HSE06 hybrid DFT run on (110) CoPd4Al5 surface [#123], 6.3 Å film finished: net magnetization = 0.13 μB/atom
r²SCAN+SOC run on (10-10) Sc3Ru2Ir surface [#164], 11.7 Å film (remark: doubtful: it includes the strain energy of another functional's geometry) finished: specific surface energy = 2.28 J/m²